Simulation summary

We ran GGA-PBEsol on Fe2Pt (I4/mmm) and found that its density is 13.35 g/cm³, its mean distance to the nearest neighbour is 2.486 Å, its lattice constant a is 2.893 Å, its lattice constant c is 9.120 Å and its mean distance from the Pt site to its 12 nearest neighbours is 2.710 Å.
When HfNbO₄ (#109) is calculated with GGA-PBE, the density is 7.463 g/cm³, the mean distance to the nearest neighbour is 2.044 Å, the lattice constant a is 6.863 Å, the lattice constant c is 6.338 Å and the mean distance from the Nb site to its 6 nearest neighbours is 2.060 Å.